Simulation summary

Crystal, Space group, System, Theory, Result
Gd₃Al₅O₁₂ garnet, -, "ion: Cu, by: interstitial, directions: 1", "r2SCAN (on a learned potential's structures, which DFT didn't relax again where its forces were small, with any size correction from that potential's own relaxations)", migration energy Em of Cu_i along the easiest route 0.351 eV
ScAsTe₃, P2₁/m, -, r2SCAN+rVV10, shear modulus of elasticity 17 GPa; elastic modulus (E) 43 GPa